Computed values

We ran one-shot HSE06 on r2SCAN+rVV10 orbitals and geometries on a vacuum-separated ZrO₂ (100) slab containing 6 cation planes and constructed from the antipolar orthorhombic structure (space group Pbca) (indexed on a 10.1 × 5.3 × 5.1 Å cell, with 2 NH3 taken up on each face per 27 Å² cell) (remark: not checked against measurements) and found that its E_surf (mean of both faces, relative to the crystal and free NH3 at 0 K) is 0.59 J/m², its E_rel w.r.t. monoclinic P21/c bulk and NH₃(g) at 0 K is 218.6 meV per cation, its bulk energy difference ΔE, parent phase minus monoclinic (P21/c) phase is 54.5 meV per cation and its adsorption energy per NH₃ relative to the bare film (negative if favorable) is -0.974 eV.
When the gas-phase dissociative electron attachment e⁻ + HfMeF2 → HfF2⁻ + CH3 is calculated with PBE0-D3(BJ)//ωB97X-D3(BJ) (remark: not checked against measurements), the 0 K thermochemical threshold energy is 2.25 eV.
When the reaction Rh(acac)(cod)* → Rh(cyclo[CH2CH2CHCHCH2CHCHCH])(acac)* + H* on Rh(111) precovered with 3.8 NH per nm² (1.57 nm² cell, acac: acetylacetonate, cod: 1,5-cyclooctadiene) is calculated with r2SCAN+rVV10//rev-vdW-DF2 (remark: the same calculation in rev-vdW-DF2 missed its lab check on clean surfaces' barriers; any barrier to entering the layer is left out; the slab's lower magnetic state isn't used), the Ea,app (from the gas-phase reactant) is -1.75 eV.
We ran LAK on r2SCAN geometries on an O atom (bonded to 2 Ga and 2 Zn; 3.95 Å from the defect) at an O vacancy (charge 0; the missing O was bonded to 2 In and 2 Ga; nearest metals In at 1.9 Å, Ga at 2.2 Å, In at 2.3 Å, Ga at 2.4 Å and In at 2.9 Å) in amorphous In-Ga-Zn oxide (In:Ga:Zn = 3:2:1) (remark: such values missed their lab check; a learned potential made the glass) and found that its ¹⁷O quadrupolar coupling constant C_Q is 2.11 MHz.
When antisite disorder in tetragonal Al₄Ca (I4/mmm) (long-range order parameter 0.00, where 1 is ordered and 0 random) is calculated with GGA-PBEsol (remark: the lattice partly rebuilt itself on relaxing; a cell changed shape, which a film might not allow), the density of states at the Fermi level is 0.44 states/(eV atom) and the E − E_perfect per atom is 0.097 eV per atom.
We ran RPBE//r2SCAN+rVV10 on the reaction 1/2 O2(g) → O(surface) on initially clean Al(111) after adsorption of 14.5 O atoms per nm² (0.83 nm² cell) (remark: r2SCAN+rVV10 missed its lab check) and found that its average reaction energy from zero to this coverage is -4.26 eV and its mean differential reaction energy over the coverage step from 10.9 per nm² to this coverage is -4.49 eV.
We ran PBEsol ΔSCF on r2SCAN+rVV10 geometries on a C atom (in C6H18N3Zr; bonded to 3 H and N; one of 6 alike) of the adsorbed product of the step O-H* + Zr(NMe2)4 → O-Zr(NMe2)3* + HNMe2 on hydroxylated α-Al₂O₃(0001) termination with 15.3 μ-OH/nm² (coverage 0.73 per nm²) (remark: its lab check passed, but had no case like this; the product may have lower forms) and found that its C 1s XPS peak position on a binding-energy scale zeroed at the adsorbate-free surface's vacuum level and calibrated with one measured line is 289.39 eV.
When a Hf atom (bonded to 4 Br, and to 2 O of the surface) of intact adsorbed HfBr4 on non-crystalline SiO₂ carrying 4.1 Si-CH₃ terminations per nm² of surface (coverage 0.69 per nm²) is calculated with r2SCAN on r2SCAN+rVV10 geometries (remark: one small patch, and a learned potential made the glass), the ground-state partial charge on Hf from Bader analysis is 2.29 e, the final-state partial charge on Hf from Bader analysis, including the charge of the core hole is 2.21 e and the change in adsorbate Bader electron population from the ground state to the core-hole state (overestimates electron transfer) is 0.14.